| compound | system | method | remark | core-level Ga 2p binding-energy shift (relative to its element's mean in the defect-free film) [eV] |
|---|---|---|---|---|
| amorphous InGaZnO4 | Ga atom (neighbours O at 1.87, 1.88, 1.90 and 1.95 Å; nearest metal In at 3.01 Å; 2.47 Å from the defect) at interstitial H (charge +1; as a hydroxyl; nearest metals Ga at 2.5 Å, In at 2.6 Å, In at 2.8 Å, Zn at 2.8 Å and Ga at 2.8 Å) | r2SCAN ΔSCF | not checked against measurements; a learned potential made the glass; without the cell's charged background, about 0.2 eV higher per unit of positive charge | 0.65 |